Relaxed structures from a DFT study of the CsCl-type IrAl(110) / 7 atomic planes of N-terminated rock-salt TaN(111) / CsCl-type IrAl(110) junction

They can include metastable forms and reference structures, such as a clean host or a free molecule. Learned potentials proposed many of the starting structures, and made any amorphous part.

One of the parted halves (40 Al, 40 Ir, 48 N and 36 Ta atoms), relaxed in r2SCAN with the first 32 atoms held:
164
Lattice="6.064 0 0 0 16.6742 0 0 0 41" pbc="T T F"
Al 0.072 1.219 5.09
Al 3.104 1.219 5.09
Ir 1.588 3.303 5.09
Ir 4.62 3.303 5.09
Al 0.072 5.387 5.09
Al 3.104 5.387 5.09
Ir 1.588 7.471 5.09
Ir 4.62 7.471 5.09
Al 0.072 9.556 5.09
Al 3.104 9.556 5.09
Ir 1.588 11.64 5.09
Ir 4.62 11.64 5.09
Al 0.072 13.724 5.09
Al 3.104 13.724 5.09
Ir 1.588 15.808 5.09
Ir 4.62 15.808 5.09
Ir 1.588 1.219 7.205
Ir 4.62 1.219 7.205
Al 0.072 3.303 7.205
Al 3.104 3.303 7.205
Ir 1.588 5.387 7.205
Ir 4.62 5.387 7.205
Al 0.072 7.471 7.205
Al 3.104 7.471 7.205
Ir 1.588 9.556 7.205
Ir 4.62 9.556 7.205
Al 0.072 11.64 7.205
Al 3.104 11.64 7.205
Ir 1.588 13.724 7.205
Ir 4.62 13.724 7.205
Al 0.072 15.808 7.205
Al 3.104 15.808 7.205
Al 0.072 1.233 9.304
Al 3.104 1.233 9.301
Ir 1.588 3.313 9.325
Ir 4.62 3.313 9.325
Al 0.072 5.397 9.334
Al 3.104 5.397 9.334
Ir 1.588 7.474 9.334
Ir 4.62 7.474 9.334
Al 0.072 9.543 9.329
Al 3.104 9.543 9.328
Ir 1.588 11.625 9.315
Ir 4.62 11.625 9.315
Al 0.072 13.712 9.279
Al 3.104 13.712 9.279
Ir 1.588 15.81 9.286
Ir 4.62 15.81 9.286
Ir 1.59 1.213 11.393
Ir 4.618 1.213 11.393
Ir 1.589 5.399 11.443
Ir 4.62 5.399 11.443
Ir 1.588 9.549 11.447
Ir 4.62 9.549 11.447
Ir 1.588 13.719 11.351
Ir 4.619 13.719 11.351
Al 0.072 15.814 11.391
Al 3.104 15.813 11.393
Al 0.072 3.318 11.485
Al 3.104 3.319 11.485
Al 0.072 7.468 11.522
Al 3.105 7.467 11.522
Al 0.072 11.619 11.469
Al 3.104 11.619 11.469
Al 0.072 13.738 13.484
Al 3.103 13.74 13.491
Ir 1.585 15.773 13.491
Ir 4.62 15.773 13.491
Al 0.072 1.227 13.586
Al 3.104 1.227 13.615
Ir 1.591 3.281 13.551
Ir 4.619 3.281 13.551
Ir 1.588 11.679 13.58
Ir 4.619 11.679 13.578
Al 0.073 5.345 13.69
Al 3.104 5.346 13.702
Ir 1.588 7.461 13.667
Ir 4.621 7.458 13.67
Al 0.071 9.565 13.682
Al 3.105 9.565 13.685
Ta 0.07 15.955 15.804
Ta 3.102 15.987 15.805
Ta 1.601 2.222 16.019
Ta 4.602 2.222 16.02
Ta 1.586 12.67 15.959
Ta 4.617 12.672 15.957
Ta 4.618 7.544 16.219
Ta 1.59 7.553 16.213
N 0.07 13.909 16.23
N 3.101 13.91 16.22
N 1.576 0.242 16.641
N 4.629 0.242 16.642
N 0.071 8.541 16.845
N 3.106 8.546 16.836
N 0.07 3.077 16.897
N 3.102 3.062 16.901
N 1.575 5.745 16.992
N 4.629 5.737 17.003
N 1.594 11.096 17.028
N 4.618 11.098 17.025
Ta 0.076 4.903 17.903
Ta 0.072 10.368 18.178
Ta 3.107 10.35 18.208
Ta 3.094 4.85 18.273
N 1.551 3.86 19.294
N 3.102 6.612 19.316
N 3.106 12.05 19.282
N 0.073 12.053 19.282
N 4.645 3.852 19.353
N 1.579 9.339 19.408
N 4.633 9.339 19.398
N 1.585 14.909 19.448
N 3.095 1.041 19.55
N 0.069 6.414 19.486
N 4.615 14.917 19.459
N 0.071 1.027 19.554
Ta 0.065 13.747 20.292
Ta 3.1 13.743 20.29
Ta 1.572 16.63 20.279
Ta 4.625 16.65 20.283
Ta 3.071 2.815 20.449
Ta 0.111 2.905 20.408
Ta 0.066 8.181 20.38
Ta 3.116 8.197 20.435
Ta 1.585 11.231 20.634
Ta 4.628 11.229 20.636
Ta 1.685 5.615 20.694
Ta 4.516 5.626 20.712
N 1.58 13.271 21.719
N 4.616 13.27 21.72
N 0.069 15.927 21.736
N 3.094 15.936 21.743
N 1.569 1.91 21.804
N 4.621 1.901 21.786
N 0.076 4.516 21.84
N 1.513 7.54 21.82
N 4.708 7.56 21.829
N 3.107 10.165 21.842
N 3.084 4.459 21.893
N 0.076 10.148 21.852
Ta 0.067 12.217 22.95
Ta 3.098 12.215 22.936
Ta 3.117 6.62 23.027
Ta 0.065 1.194 23.197
Ta 3.091 1.182 23.175
Ta 1.584 15.034 23.174
Ta 4.613 15.034 23.172
Ta 1.6 4.001 23.309
Ta 4.594 4.001 23.28
Ta 0.069 6.814 23.348
Ta 1.614 9.556 23.296
Ta 4.591 9.551 23.3
N 0.065 14.073 23.944
N 3.101 14.073 23.942
N 1.572 0.127 24.015
N 4.617 0.134 24.006
N 3.102 8.459 24.021
N 1.589 11.318 24.032
N 4.615 11.316 24.03
N 0.065 2.885 24.1
N 3.099 2.856 24.116
N 1.542 5.727 24.137
N 4.675 5.715 24.143
N 0.074 8.539 24.164

One of the parted halves (40 Al and 40 Ir atoms), relaxed in r2SCAN with the first 32 atoms held:
80
Lattice="6.064 0 0 0 16.6742 0 0 0 41" pbc="T T F"
Ir 0.072 1.57 33.938
Ir 3.104 1.57 33.938
Al 1.588 3.654 33.938
Al 4.62 3.654 33.938
Ir 0.072 5.739 33.938
Ir 3.104 5.739 33.938
Al 1.588 7.823 33.938
Al 4.62 7.823 33.938
Ir 0.072 9.907 33.938
Ir 3.104 9.907 33.938
Al 1.588 11.991 33.938
Al 4.62 11.991 33.938
Ir 0.072 14.076 33.938
Ir 3.104 14.076 33.938
Al 1.588 16.16 33.938
Al 4.62 16.16 33.938
Al 1.588 1.57 36.052
Al 4.62 1.57 36.052
Ir 0.072 3.654 36.052
Ir 3.104 3.654 36.052
Al 1.588 5.739 36.052
Al 4.62 5.739 36.052
Ir 0.072 7.823 36.052
Ir 3.104 7.823 36.052
Al 1.588 9.907 36.052
Al 4.62 9.907 36.052
Ir 0.072 11.991 36.052
Ir 3.104 11.991 36.052
Al 1.588 14.076 36.052
Al 4.62 14.076 36.052
Ir 0.072 16.16 36.052
Ir 3.104 16.16 36.052
Al 1.588 1.57 27.452
Al 4.62 1.568 27.452
Al 1.588 5.736 27.453
Al 4.62 5.739 27.452
Al 1.588 9.907 27.452
Al 4.62 9.904 27.452
Al 1.588 14.073 27.453
Al 4.62 14.076 27.452
Ir 0.07 3.653 27.687
Ir 3.105 3.653 27.687
Ir 0.073 7.822 27.687
Ir 3.102 7.822 27.687
Ir 0.071 11.99 27.687
Ir 3.105 11.99 27.687
Ir 0.073 16.159 27.687
Ir 3.102 16.159 27.687
Al 1.588 3.654 29.67
Al 4.62 3.654 29.671
Al 1.588 7.822 29.671
Al 4.62 7.822 29.67
Al 1.588 11.991 29.67
Al 4.62 11.991 29.671
Al 1.588 16.159 29.671
Al 4.62 16.159 29.67
Ir 0.072 1.569 29.765
Ir 3.103 1.569 29.765
Ir 0.072 5.738 29.764
Ir 3.104 5.738 29.765
Ir 0.072 9.906 29.765
Ir 3.104 9.906 29.765
Ir 0.072 14.075 29.764
Ir 3.104 14.075 29.764
Al 1.588 1.57 31.825
Al 4.62 1.57 31.825
Ir 0.072 3.654 31.836
Ir 3.104 3.654 31.836
Al 1.588 5.738 31.825
Al 4.62 5.738 31.825
Ir 0.072 7.823 31.836
Ir 3.104 7.823 31.836
Al 1.588 9.907 31.825
Al 4.62 9.907 31.825
Ir 0.072 11.991 31.836
Ir 3.104 11.991 31.836
Al 1.588 14.076 31.825
Al 4.62 14.076 31.824
Ir 0.072 16.16 31.836
Ir 3.104 16.16 31.836
